At the DFT-PBEsol level, MgGeIn2Sb2O8 (Cm) shows an electron effective mass of 1.28 electron masses. At the DFT (LDA) level, triclinic WSBr4 (No. 2) shows an electron effective mass of 4.38 electron masses.